{"compound": "BGa3N3P", "space_group": "P3m1", "system": "(11-20) slab, thickness t = 4.8 Å", "method": "HSE", "ionization potential (IP) [eV]": 5.8}
{"compound": "ordered Cd0.8Hg0.2S0.8Te0.2", "space_group": "Imm2", "system": "(100) slab, thickness t = 8.5 Å", "method": "GGA-PBEsol", "ionization potential (IP) [eV]": 5.3}
{"compound": "ordered TlCl0.6Br0.4", "space_group": "C2/m", "system": "(010) slab, thickness t = 6.6 Å", "method": "vdW-DF2", "ionization potential (IP) [eV]": 5.9}
{"compound": "LuYO4", "space_group": "Cm", "system": "(010) surface, 5.4 Å film", "method": "GGA-PBEsol", "ionization potential (IP) [eV]": 3.8}
{"compound": "Ag2RaS4Sn", "space_group": "I222", "system": "(010) slab, thickness t = 14.5 Å", "method": "r²SCAN", "ionization potential (IP) [eV]": 5.4}
{"compound": "NiO2", "system": "S substitutional on O in a sheet, site fraction 1/24", "method": "AM05", "remark": "doubtful", "ionization potential (IP) [eV]": 7.4}
{"compound": "BaPZn", "space_group": "C2/m", "system": "(010) slab, thickness t = 12.5 Å", "method": "BEEF-vdW", "ionization potential (IP) [eV]": 2.9}
{"compound": "Pb2HgF6", "space_group": "Immm", "system": "(110) surface, 10.0 Å film", "method": "GGA-PBEsol", "ionization potential (IP) [eV]": 6.9}